First-principles data

Task: estimate the PBEsol+DMFT result for a Zn-for-Ni substitution in cubic NiRh₃ in Pm3̄m, No. 221 (sublattice concentration 1/8).
Answer: largest long-lived d-shell local moment in the paramagnetic state 0.351 μB and maximum instantaneous local moment of a d shell 1.302 μB

Q: What does GGA-PBEsol give for orthorhombic CdMgSSe(010) surface in Pmc2₁, No. 26 (thickness t = 21.5 Å)?
A: The computed energy band gap is 1.66 eV.